First-principles data

Al1 As4 Ga1 In6 Sb4 in Pm, No. 6 by PBE => E$_{mix}$ (ref. In$_3$GaAs$_2$Sb$_2$ and In$_3$AlAs$_2$Sb$_2$, both R3m) 0.354 meV per atom